[HSE06-D3(BJ) on r2SCAN+rVV10 geometries] heterobilayer with PtSe₂ on top of polar CuBiP₂S₆, √3×√3 on 1×1 cells, rotated by 30°, the polar layer strained to fit, the polar layer's dipole away from PtSe2, which lies on its side without the Cu (remark: not checked against measurements): electrostatic potential offset of the upper vacuum from the lower vacuum = -0.333 V